Calculated properties

| Compound | Symmetry | System | experimental value | Method | Result |
|---|---|---|---|---|---|
| As8Te9 | R-3m | -1.5% biaxial strain in the (0001) plane | - | PBE+D3(BJ) | density of states within about 0.4 eV of the Fermi level 0.190 states/eV per atom; energy relative to the unstrained cell 3.559 meV/atom; mean in-plane stress, positive in tension -1.416 GPa |
| cubic nickel sulfide Ni3S4 | Fd-3m, cubic | under biaxial strain of -2.4% in the (001) plane | unstrained Ni3S4 (Fd-3m): density = 4.81 g/cm³ | PBEsol | density 5.137 g/cm³; mean distance to the nearest neighbour 2.160 Å; shortest distance from Ni to its first shell of neighbours 2.134 Å; longest distance from Ni to its first shell of neighbours 2.259 Å; strain normal to the (001) plane 2.447 % |
| tetragonal strontium manganese nickel oxide Sr2MnNiO6 | P4/mmm, tetragonal | - | - | SevenNet-l3i5 (machine-learned potential) | elastic constant C44 61.07 GPa |
| trigonal GaIn3SSe3 | P3m1, trigonal | at 4 GPa | - | PBEsol+D3 | mean electron mass 0.08 electron masses |
| trigonal yttrium scandium nitride YSc2N3 | P-3m1, trigonal | - | - | r2SCAN | mean electron mass 0.23 electron masses |
| trigonal Ge2PbSi | P3m1, trigonal | +1.5% biaxial strain parallel to (0001), zero out-of-plane strain | - | PBE | theoretical band gap 0.00 eV |
| orthorhombic perovskite AlO3Sc | - | under biaxial strain of +0.75% in the (010) plane | - | rigid-ion Morse (force field) | energy relative to the unstrained cell 1.388 meV/atom; mean in-plane stress, positive in tension 3.070 GPa |
| monoclinic scandium gallium aluminum nitride ScGaAl4N6 | Cm, monoclinic | - | - | HSE06 | theoretical smallest direct gap 4.813 eV |